Benchmark for RbBrO4 (Pnma)

Density
- measured: 3.68 g/cm³ (298 K)
- calculated, HSE06: 3.301 g/cm³
- calculated, r2SCAN: 3.51 g/cm³